Calculated properties

Q: What does ωB97M-V/SMD//B3LYP-D4 give for SiF3-Si(SiH3)2GeH3 as a SiGe cluster model, Si-Si bond oxidized by HO2⁻(aq) (3 extra explicit H2O, [etchant] = 1 M, multistep oxidation pathway) (remark: this method missed its lab check; no saddle was found, so a constrained structure stands in for it)?
A: The ΔE‡_el (separated reactants → TS1, Si-O bond formation) is -37.2 kJ/mol.

Q: What does ωB97M-V/SMD//B3LYP-D4 give for the aqueous cleavage of the Ge-Si bond of Ge(OH)2-Si on an edge of a ten-atom cage cut from silicon and capped with H, as on a (100) face, with Si elsewhere (a cluster model of SiGe) by water (direct pathway with no adduct intermediate, in pure water, 3 extra water molecules treated explicitly) (remark: this method missed its lab check; no saddle was found, so a constrained structure stands in for it)?
A: The electronic energy of the first transition state relative to the separated reactants (Ge-O forms, Ge-Si breaks and H transfer) is 75.8 kJ/mol.

Q: What does ωB97M-V/SMD//B3LYP-D4 give for the H3PO4-aided Si-O hydrolysis step in aqueous etching of Ga silicate (cluster model Si(OH)3-OGa(OH)2(H2O)) (1 M etchant, 3 more waters treated explicitly, associative channel) (remark: this method missed its lab check; includes the metal's uptake of water; the metal may hold too few waters; forms with a further bridge, which can be much lower, were left out)?
A: The ΔE_elec of TS1 (Si–O formation, 2 H transfers) vs. separated reactants is -44.4 kJ/mol, the relative electronic energy of the adduct intermediate (separated reactants set to zero) is -79.0 kJ/mol and the electronic energy ΔE of the second TS (rupture of the Si–O bond) measured from the separated reactants is -54.4 kJ/mol.

Q: What does ωB97M-V/SMD//B3LYP-D4 give for the aqueous-phase reaction in which the HO2⁻ anion oxidizes the Si-H bond of a Si(SiH3)3-H cluster used to model silicon (no extra waters treated explicitly, 1 molar etchant, oxidation in multiple steps) (remark: this method missed its lab check; no saddle was found, so a constrained structure stands in for it; with so few waters the separated reactants lie too high, so the etchant seems too reactive)?
A: The ΔE‡_el (separated reactants → TS1, Si-O bond formation) is -21.3 kJ/mol.

Task: estimate the ωB97M-V/SMD//B3LYP-D4 result for the aqueous cleavage of the Si-H bond of Si(OSiH3)3-H (a cluster model of silicon's native oxide) by water (helped by ethylenediamine) (1 M etchant, 3 more waters treated explicitly, associative channel) (remark: this method missed its lab check).
Answer: electronic energy of the first saddle point (Si–O bond making with H transfer) relative to the separated-reactant asymptote -18.0 kJ/mol and electronic energy of the second transition state relative to the separated reactants (Si-H breaks and 2 H transfers) 5.8 kJ/mol

Q: What does ωB97M-V/SMD//B3LYP-D4 give for H3O⁺-mediated acidic hydrolysis of the Si-H bond of Si(SiH3)2F-H in water (model of silicon) (1 M etchant, 3 more waters treated explicitly, associative channel) (remark: this method missed its lab check; no saddle was found, so a constrained structure stands in for it; probably too high, as the hydronium must stay beside the bond)?
A: The ΔE‡_el (separated reactants → TS1, Si-O bond formation) is 13.8 kJ/mol.

Task: estimate the ωB97M-V/SMD//B3LYP-D4 result for the wet-chemical oxidation of the germanium–tin bond in Ge(OH)3–SnH3 (GeSn cluster model) by aqueous peracetic acid (3 extra explicit H2O, [etchant] = 1 M, multistep oxidation pathway) (remark: this method missed its lab check; a structure keeps a stray imaginary mode).
Answer: ΔE‡_el (separated reactants → TS1, Ge-O bond formation) 20.8 kJ/mol

Task: estimate the ωB97M-V/SMD//B3LYP-D4 result for Ga-As bond oxidation in an aqueous medium with H2O2 as the oxidizing agent (GaAs represented by a Ga(OH)2(H2O)-AsH2 cluster) (with 1 more explicit water and 1 M etchant, oxidation over multiple steps) (remark: this method missed its lab check; includes the metal's uptake of water; the metal may hold too few waters).
Answer: electronic energy of the first transition state relative to the separated reactants (Ga-O forms and Ga-O breaks) -22.4 kJ/mol, electronic energy of the 1st intermediate (target bond intact, non-water ligand added to the metal) minus the sum of the electronic energies of the isolated reactants -36.9 kJ/mol, ΔE(TS2, 3 H transfers) relative to separated reactants 43.3 kJ/mol and Eel(INT2) − Eel(separated reactants) with the bond intact and a new non-H2O ligand on the metal -10.3 kJ/mol

Q: What does ωB97M-V/SMD//B3LYP-D4 give for the aqueous oxidation of the Si-H bond of SiH2(NH2)-H (a cluster model of hydrogen-rich nitride or polysilazane) by peracetic acid (3 extra explicit H2O, [etchant] = 1 M, multistep oxidation pathway) (remark: this method missed its lab check; no saddle was found, so a constrained structure stands in for it)?
A: The ΔE‡_el (separated reactants → TS1, Si-O bond formation) is -8.0 kJ/mol.